First-principles data

With r²SCAN, we obtain for MoBe2 [P63/mmc] an energy of the cheapest swap of two unlike atoms of 4.29 eV.

With r²SCAN, we obtain for As3 Be2 Ge2 Sb1 [C2, #5] a net moment of 0.0 μB per atom.

With r²SCAN, we obtain for Ga2 N9 Ta3 W3 [P31m, #157] a shear modulus of 78 GPa and a Young's modulus of 200 GPa.

Calculations on Al1 Re1 Ti2 [Fm-3m, #225] with GGA-PBEsol yield a bulk modulus of 183 GPa.

With r²SCAN, we obtain for the (101) surface of N2 Th1 Ti1 [Pmmn, #59] a surface energy of 1.7 J/m².

Calculations on the (010) surface of Mg2CdTe3 [Cc] with r²SCAN yield a surface energy of 0.3 J/m².

Calculations on Li2Nb3O6 [P-31m] with r²SCAN yield a bulk modulus of 116 GPa.

With r²SCAN+rVV10, we obtain for NaGe30MoTe32 [R3m] a density of 6.13 g/cm³, an energy above competing phases of 53 meV/atom and a cohesive energy of 3.32 eV/atom.

With r²SCAN, we obtain for Si1 W2 [P42/mnm, #136] a bulk modulus of 283 GPa.

Calculations on I1 Na2 O6 Sc1 [R-3, #148] with HSE06 yield a computed least direct gap of 4.38 eV and a computed band gap with spin-orbit coupling of 4.29 eV.

With r²SCANh, we obtain for Sr4Ce4O11(O2) [Pm] a computed band gap of 3.6 eV.

Calculations on Ir1 Ni2 [Immm, #71] with r²SCAN yield a density of 14.28 g/cm³, an energy above competing phases of 33 meV/atom, a cohesive energy of 5.46 eV/atom and a states at Fermi level of 0.84 per eV per atom.

With r²SCAN, we obtain for the (102) surface of C3 Ta2 W1 [Pnma, #62] a work function of 4.3 eV.

With r²SCAN, we obtain for Pb3O5 [Cmce] an energy of formation of -1.0 eV per atom.

With r²SCAN, we obtain for Ta4Co8Ga3Al [I4/mmm] a largest atomic moment of 1.16 μB, a magnetisation of 0.45 T, a size of the spin polarisation at Fermi level of 100 % and a lead of parallel spins over the best other order of 131 meV per magnetic atom.

Calculations on Pd6Zn2B [Fm-3m] with r²SCAN yield a shear modulus of 51 GPa and a Young's modulus of 138 GPa.

With r²SCAN, we obtain for Al1 Co1 La1 [P4/nmm, #129] a volume of 22 Å³ per atom.

With r²SCAN+rVV10, we obtain for HgCd4ZnTe2Se4 [C2] an energy of formation of -0.6 eV per atom.

With r²SCAN, we obtain for Al2 Cd2 Hf8 N5 [P-3m1, #164] a density of 11.14 g/cm³, an energy above competing phases of 106 meV/atom, a cohesive energy of 6.11 eV/atom and a states at Fermi level of 0.37 per eV per atom.

With r²SCAN+rVV10, we obtain for the (031) surface of Pt1 Rb6 Te2 [Immm, #71] a surface energy of 0.2 J/m².

Calculations on Sr2BiSbO6 [P21/c] with r²SCAN yield a net moment of 0.0 μB per atom.

Calculations on the (110) surface of Bi1 O6 Sr2 V1 [Cmc21, #36] with r²SCAN yield a surface energy of 0.7 J/m².

With r²SCAN+U+rVV10, we obtain for the (10-10) surface of F6 Li1 Ni1 [R-3, #148] (remark: perhaps lowered by a distortion) a surface energy of 0.3 J/m².

Calculations on La10Zn6O21 [Ima2] with r²SCAN+U yield a density of 6.80 g/cm³ and an energy above competing phases of 56 meV/atom.

Calculations on Al1 Cu2 Ga1 S4 [I-4, #82] with HSE06 yield an energy of formation of -0.9 eV per atom.

Calculations on Gd1 Ge39 Sb1 Se31 Te8 [P1, #1] with r²SCAN (remark: the magnetic order is undecided) yield a net moment of 0.1 μB per atom.

With r²SCAN, we obtain for Ba1 Ge1 La3 N2 [Cmcm, #63] (remark: the magnetic order is undecided) a net moment of 0.2 μB per atom.

Calculations on Cd1 Cl2 Cu1 H1 O1 [P-3m1, #164] with HSE06 yield a computed least direct gap of 1.58 eV and a computed band gap with spin-orbit coupling of 1.55 eV.

Calculations on Au1 Ba24 In16 P31 [P1, #1] with r²SCAN yield an energy of formation of -1.0 eV per atom.

With r²SCAN+rVV10, we obtain for Cd3 F4 Hg1 O2 [Ibca, #73] an energy of formation of -1.8 eV per atom.

Calculations on Ag1 Se2 Zr4 [I4/mmm, #139] with r²SCAN yield a shear modulus of 37 GPa and a Young's modulus of 91 GPa.

With GGA-PBEsol, we obtain for SrCu6HgIn6O14 [R-3] a computed band gap of 0.5 eV.